r2SCAN run on La1 Pt2 Si2 (P4/nmm), after r2SCAN structural relaxation finished: mean Fermi velocity = 5.69 ×10⁵ m/s
r2SCAN+SOC run on Bi1 In2 (P63/mmc), after r2SCAN structural relaxation (remark: without dispersion, so weakly bound layers or chains may lie too far apart) finished: mean Fermi velocity = 9.15 ×10⁵ m/s
PBEsol run on C4 Rh1 Sc3 (Immm), crystal structure from r²SCAN, cell edges a, b, c in order of increasing length (remark: the lattice has imaginary phonons at 295 K in one or more functionals) finished: mean Fermi velocity = 4.19 ×10⁵ m/s
HSE06 run on ScRh3 (Pm-3m), r2SCAN structure finished: mean Fermi velocity = 6.71 ×10⁵ m/s
LAK run on Re1 Si1 Ta1 (P-62m), after r2SCAN structural relaxation finished: mean Fermi velocity = 3.07 ×10⁵ m/s
PBEsol run on Pd1 Sn1 Y1 (Pnma), r2SCAN-optimized geometry with lattice parameters b < a < c finished: mean Fermi velocity = 5.18 ×10⁵ m/s
r2SCAN+SOC run on MgCu2-type Al2La, after r2SCAN structural relaxation finished: mean Fermi velocity = 4.71 ×10⁵ m/s
LAK run on Sn3 Sr1 (R-3m), after r2SCAN structural relaxation finished: mean Fermi velocity = 6.38 ×10⁵ m/s